Computed values

Formula; System; Method; ¹⁴N quadrupole coupling constant e²qQ/h [MHz]; N↑ − N↓ in the atom's Voronoi cell [electrons]
gallium(III) nitride (GaN); complex of a N self-interstitial and a Sc atom occupying a Ga lattice site, charge 0, spin 1/2, about C1 symmetry, nucleus: N with 1 N at 1.34 Å, 1 Ga at 1.84 Å and 1 Sc at 2.01 Å, part of the defect and with the most spin; r2SCAN on HSE06 geometries; -4.10; 0.595